Computed values

Crystal	Space group	Case	Functional	Remark	Result
4H-carborundum	-	S_C-v_C complex, h-site C next to h-site C, N↑ − N↓ equivalent to 1 μB with defect charge +1 and 0 μB with defect charge 0	HSE06 + one-dimensional multiphonon theory	other routes probably dominate; such values missed their lab check badly, and real capture can be far faster	direct multiphonon hole capture cross-section at 150 K, charge state 0 2.5e-20 cm²; direct multiphonon hole capture cross-section at 450 K, charge state 0 7.5e-20 cm²; hole capture coefficient Cp at 300 K by direct multiphonon capture, initial charge state 0 3.3e-13 cm³/s; apparent activation energy Eσ for hole capture at charge 0, from the cross-section near 300 K 0.03 eV
tetragonal SrTiO3	I4/mcm	Mo on Ti's site, net spin 1 μB at charge +1 and 2 μB at charge 0	HSE06 + one-dimensional multiphonon theory	the carrier changes its orbital on the way; depends on the cell's size; may include a distortion of the host itself; near or past the s-wave limit, so it only shows fast capture; such values missed their lab check badly, and real capture can be far faster	σn (direct multiphonon, 150 K, q = +1) 1.7e-14 cm²